| Crystal | Symmetry | Theory | Result |
|---|---|---|---|
| ZnCaRbCl5 | C2/c | r²SCAN + SOC | valence-band spin splitting 0.00 meV; valence-band spin-splitting coefficient α 0.00 eV Å; conduction-electron spin splitting 0.00 meV; spin-splitting coefficient α for conduction electrons 0.00 eV Å |
| Ag2Y3RbTe6 | C2/m | r²SCAN+rVV10 | average partial charge on rubidium by Bader partitioning 0.78 e; average partial charge on silver by Bader partitioning 0.07 e; average partial charge on yttrium by Bader partitioning 1.86 e; average partial charge on tellurium by Bader partitioning -1.08 e |
| Hf3GeB | Cmcm | r2SCAN meta-GGA | density of states at the Fermi level with spin-orbit coupling 0.49 per eV per atom |
| Ge4P3 | R-3m | r²SCAN+rVV10 | PDOS(EF) of germanium 4s orbitals per eV per atom of Ge 0.074; PDOS(EF) of germanium 4p orbitals per eV per atom of Ge 0.16; PDOS(EF) of phosphorus 3p orbitals per eV per atom of P 0.18 |
| C11H10N2O3 | P21/m | r²SCAN+rVV10 | minimum C–H interatomic distance 1.08 angstrom; minimum C–O interatomic distance 1.21 angstrom; minimum C–N interatomic distance 1.34 angstrom |
| Sc3RuGa3 | C2/m | r2SCAN meta-GGA | avg. Bader vol. (Sc) 12.2 Å³; avg. Bader vol. (Ru) 23.9 Å³; avg. Bader vol. (Ga) 23.4 Å³ |
| CuIrSrGe2 | I-4m2 | r2SCAN meta-GGA | ΔHf -0.48 eV per atom |
| Y6SiP2Se3 | C2/m | r2SCAN meta-GGA | selenium 4p band centre (filled states only, Fermi level at zero) -4.61 eV |